Calculated properties

formula  space group  system  method  average nearest-neighbor outward relaxation at the defect site [angstrom]  largest host-atom relaxation distance [angstrom]
monoclinic GaAlO3  C2/m  neutral Al vacancy, 30-atom cell  DFT-LDA  0.190  0.346